Within r2SCAN meta-GGA, Mg6SeTe5 (R3) is found to have a lowest zone-center optical phonon frequency (negative if imaginary) of 43.76 cm^-1, an average high-frequency dielectric constant of 4.871, a mean long-wavelength refractive index of 2.207 and an optical birefringence (extraordinary minus ordinary) of 0.024.

Cu1 Ru1 Zn1 (P4/nmm) (lattice fixed to that of RuCuAl) was studied in HSE06 hybrid DFT, where its lowest zone-center optical phonon frequency (negative if imaginary) equals 116.6 cm^-1.